First-principles data

According to r²SCAN, barium trititanate in No. 15 has a shear modulus of 59 GPa and a Young's modulus of 153 GPa.

At the r2SCAN+rVV10 level, LaPr2AlN4 in Ima2 shows a shear modulus of 60 GPa and a Young's modulus of 152 GPa.

According to r²SCAN, La3Mg3Ni2Rh in No. 189 has a shear modulus of 18 GPa and a Young's modulus of 49 GPa.

According to r2SCAN+rVV10, HgBe2Te3 in Pmn21 has a shear modulus of 29 GPa and a Young's modulus of 73 GPa.

According to r²SCAN, CdHfO3 in R3c has a shear modulus of 80 GPa and a Young's modulus of 210 GPa.

According to r2SCAN+rVV10, Cu3Be3AlSiTe8 in No. 81 has a shear modulus of 33 GPa and a Young's modulus of 85 GPa.

At the r²SCAN level, Zr4BN in C2/m shows a shear modulus of 74 GPa and a Young's modulus of 189 GPa.

At the r²SCAN level, ZrTiMnAl3 in P63mc shows a shear modulus of 88 GPa and a Young's modulus of 210 GPa.

According to r²SCAN, Rh3RuO6 in No. 146 has a shear modulus of 101 GPa and a Young's modulus of 267 GPa.

According to r2SCAN+rVV10, ZnSe2O5 in Pbcn has a shear modulus of 33 GPa and a Young's modulus of 86 GPa.

At the r²SCAN level, Mg2Pt5Ge in Pbam shows a shear modulus of 77 GPa and a Young's modulus of 204 GPa.

According to r2SCAN+rVV10, VSb2I2 in No. 166 has a shear modulus of 13 GPa and a Young's modulus of 32 GPa.

According to r²SCAN, LaPdGa in Pnma has a shear modulus of 24 GPa and a Young's modulus of 64 GPa.

According to GGA-PBEsol, YHf3N5 in No. 63 has a shear modulus of 130 GPa and a Young's modulus of 327 GPa.

According to r2SCAN+rVV10, PbCd2S3 in No. 31 has a shear modulus of 17 GPa and a Young's modulus of 46 GPa.

At the r2SCAN+rVV10 level, CoAlSi2Te6 in R3 shows a shear modulus of 20 GPa and a Young's modulus of 49 GPa.